DFT results

At the BLYP level, ScPdLiAl (I4̄m2, no. 119) shows a formation enthalpy of -0.7 eV/atom.

According to r2SCAN, LaNi₂In (Pmma, no. 51) has a formation enthalpy of -0.4 eV/atom.

According to r2SCAN, V5Mn4Cu (P4/mmm) has a formation enthalpy of -0.1 eV/atom.

According to rev-vdW-DF2, YAl₆BN₈ (P3m1, no. 156) (remark: doubtful: it includes the strain energy of another functional's geometry) has a formation enthalpy of -1.3 eV/atom.

According to MS2, BaAlCuS₃ (Cmcm, no. 63) (remark: doubtful: it includes the strain energy of another functional's geometry) has a formation enthalpy of -1.2 eV/atom.

According to optB86b-vdW, SrHg₅P₄ (P3̄m1, no. 164) (remark: doubtful: it includes the strain energy of another functional's geometry) has a formation enthalpy of 0.0 eV/atom.

At the PBEsol level, CrPt₅ (Cmmm, no. 65) shows a formation enthalpy of -0.2 eV/atom.

At the LDA level, Hf₂FeIr (P4/mmm, no. 123) (remark: doubtful: it includes the strain energy of another functional's geometry) shows a formation enthalpy of -0.7 eV/atom.

At the PBEsol level, LiBaSbICl5 (P1) shows a formation enthalpy of -1.6 eV/atom.

At the HSE06 level, Sc₅Co₄Pb (P4/mmm, no. 123) (remark: doubtful: it relaxed to a cell whose proportions differ from the given one's by over 8%) shows a formation enthalpy of -0.5 eV/atom.

According to MACE-MPA-0 (machine-learned potential), RbAuS2 (Cmcm) (remark: doubtful: it relaxed to a cell whose proportions differ from the given one's by over 8%) has a formation enthalpy of -0.6 eV/atom.

According to PET-OMat-S (machine-learned potential), ScTaMo4 (C2/m) has a formation enthalpy of 0.0 eV/atom.